We ran G₀W₀@r²SCAN on rhombohedral LiBi2OsO6 in R3 (start: r²SCAN) and found that its G₀W₀(r²SCAN) bandgap is 1.78 eV, its minimum spin-conserving direct band gap (r2SCAN+G0W0) is 1.97 eV, its energy separation between spin-up and spin-down conduction band edges from one-shot GW on r2SCAN is 0.00 eV and its energy separation between the spin-up and spin-down valence band maxima in single-shot GW starting from r2SCAN is 0.00 eV. We ran G₀W₀@r²SCAN on perovskite KVF3 in Pm-3m (start: r²SCAN) and found that its G₀W₀(r²SCAN) bandgap is 4.86 eV, its minimum spin-conserving direct band gap (r2SCAN+G0W0) is 5.00 eV, its energy separation between spin-up and spin-down conduction band edges from one-shot GW on r2SCAN is 0.00 eV and its energy separation between the spin-up and spin-down valence band maxima in single-shot GW starting from r2SCAN is 0.00 eV.